DFT results

Within r²SCAN+rVV10, the band of the Hf-O stretch of OH bonded to Ga and Hf (mixed with the skeletal bend at Ga bonded to two C and two O; one mode per cell) at the reacting site after the step Hf-O-H* + GaMe3 → Hf-O-GaMe2* + CH4 (earlier: HfCl4 binds at O-H and loses Cl as HCl, then H2O replaces the grafted group's Cl with OH, releasing HCl (three times)) on low-cristobalite SiO₂(101) (single-silanol coverage: 4.9 nm⁻²) (1.6 nm² cell) (remark: the product may have lower forms) is found to have an average interatomic distance in the bonds that stretch of 2.026 Å, a longitudinal Cartesian force constant between the bonded atoms of 14.6 eV/Å² and a weight of the assigned motion in the band of 55 %.
Within GGA-PBEsol, the band of the N-H stretch of hydrogen-bonded NH2 bonded to Hf and Si (the higher in wavenumber of 2 such; one mode per cell) at the reacting site after the step N-HfCl(NH2)2* + NH3 → N-Hf(NH2)3* + HCl (earlier: HfCl4 binds at N-H and loses Cl as HCl, then NH3 replaces the grafted group's Cl with NH2, releasing HCl (twice)) on β-Si₃N₄(0001) surface terminated with 6.0 NH₂ and 6.0 NH per nm² (1.5 nm² cell) (remark: the product may have lower forms) is found to have an average interatomic distance in the bonds that stretch of 1.042 Å.
Within rev-vdW-DF2, the band of the C-H stretch of CH bonded to two C, Ir and Pt (2 modes per cell) at the reacting site after the step Pt(MeCp)Me3 → C9H15Pt* + H* (Pt(MeCp)Me3 dissociates at a C-H bond of the ring's methyl) on clean (111) surface of iridium (1.0 nm² cell) (remark: the product may have lower forms) is found to have an average interatomic distance in the bonds that stretch of 1.094 Å.
The band of the antisymmetric Ru-B stretch of B bonded to three Ru (mixed with the antisymmetric stretch of H bonded to B and Ru; the higher in wavenumber of 2 such; one mode per cell) at the reacting site after the step BH3 → BH2* + H* on clean (0001) surface of ruthenium (1.0 nm² cell) was studied in rev-vdW-DF2 (remark: the product may have lower forms), where its average interatomic distance in the bonds that stretch equals 2.083 Å.
The band of the symmetric Mo-N stretch of N bonded to two C and two Mo (mixed with the motion of the slab's own bonds; one mode per cell) at the reacting site before the step NMe2* → NMe* + CH3* (earlier: NMe2 is adsorbed alone) on bare Mo(110) (1.1 nm² cell) was studied in GGA-PBEsol, where its average interatomic distance in the bonds that stretch equals 2.185 Å.
The band of the C-C stretch of CH3 bonded to C (mixed with the N-C stretch of CH2 bonded to C and N; Si-N stretch of N bonded to two C and Si; the lower in wavenumber of 2 such; one mode per cell) at the reacting site after the step Si-H* + Hf(NEtMe)4 → Si-NEtMe* + HfH(NEtMe)3 on H-terminated Si(100)-(2×1) (one H per dimer atom) (1.2 nm² cell) was studied in rev-vdW-DF2 (remark: the product may have lower forms), where its average interatomic distance in the bonds that stretch equals 1.526 Å.
Within HSE06-D3(BJ), the band of the antisymmetric Al-O stretch of O bonded to three Al and Mo (mixed with the Al-F stretch of F bonded to Al and Mo; the lower in wavenumber of 2 such; one mode per cell) at the reacting site after the step MoF6 → MoF5* + F* on (0001)-oriented α-Al₂O₃ with a bare surface (1.4 nm² cell) (remark: the product may have lower forms) is found to have an average interatomic distance in the bonds that stretch of 1.857 Å.
Within r²SCAN+rVV10, the band of the Hf-O stretch of OH bonded to Hf and Zr (mixed with the bend of OH bonded to Hf and Zr; Hf-O stretch of O bonded to Hf and two Zr; one mode per cell) at the reacting site after the step O-H* + HfCl4 → O-HfCl3* + HCl on hydroxylated m-ZrO₂(1̄11) with 4.5 bridging OH/nm² (1.3 nm² cell) (remark: the product may have lower forms) is found to have an average interatomic distance in the bonds that stretch of 2.062 Å and a longitudinal Cartesian force constant between the bonded atoms of 10.5 eV/Å².